First-principles data

- iron cobalt lead silicide Fe₂Co₄PbSi (R3̄m, #166), -1% (0001) biaxial strain: PET-OMat-S (machine-learned potential) strain energy per atom 2.029 meV/atom, avg. in-plane stress (+ = tension) -2.556 GPa
- AsIn₆Sb₅ (P3m1, #156), +1% (0001) biaxial strain: PBEsol+D3(BJ) strain energy per atom 1.865 meV/atom, avg. in-plane stress (+ = tension) 0.853 GPa
- AlAs₂Ga₃Sb₂ (Pmm2, #25), +3% (100) biaxial strain: PET-OMat-S (machine-learned potential) strain energy per atom 15.71 meV/atom, avg. in-plane stress (+ = tension) 3.023 GPa
- α-N₄Si₃ (P31c, #159), biaxially strained by +2.4% in the (112̄0) plane, cell otherwise fixed: PET-MAD-S 1.6+D3(BJ) (machine-learned potential) strain energy per atom 19.77 meV/atom, avg. in-plane stress (+ = tension) 12.21 GPa
- PbSeSnTe (P4/mmm, #123), +1.5% [001] uniaxial strain: r2SCAN strain energy per atom 2.510 meV/atom, uniaxial stress (+ tensile, − compressive) 1.695 GPa
- SnSi3Ge4 (Cm), +1.6% biaxial strain in the (001) plane, other dimensions held: LDA strain energy per atom 6.692 meV/atom, avg. in-plane stress (+ = tension) 2.922 GPa
- monoclinic CNa₂O₃, -1% (010) biaxial strain: r2SCAN strain energy per atom 0.714 meV/atom, avg. in-plane stress (+ = tension) -1.097 GPa
- Au₂ClI₅Rb₂ (Cm, #8), -3% (100) biaxial strain: PBEsol strain energy per atom 10.52 meV/atom, avg. in-plane stress (+ = tension) -1.610 GPa
- wurtzite BP, -1% (0001) biaxial strain: PET-OMat-S+D3(BJ) (machine-learned potential) strain energy per atom 3.354 meV/atom, avg. in-plane stress (+ = tension) -4.783 GPa
- Fe-Ni compound Fe₇Ni (C2/m, #12), -1% (001) biaxial strain: PET-OMat-S (machine-learned potential) strain energy per atom 2.286 meV/atom, avg. in-plane stress (+ = tension) -3.248 GPa
- hafnium zirconium oxide HfZrO₄ (Cmmm, #65), +0.8% [001] uniaxial strain: PET-OMat-S (machine-learned potential) strain energy per atom 0.950 meV/atom, uniaxial stress (+ tensile, − compressive) 2.867 GPa
- Pd-Ni-Au-Sn compound PdNiAu₂Sn₄ (P3̄m1, #164), -1.2% (0001) biaxial strain: MACE-MPA-0 (machine-learned potential) strain energy per atom 2.801 meV/atom, avg. in-plane stress (+ = tension) -1.762 GPa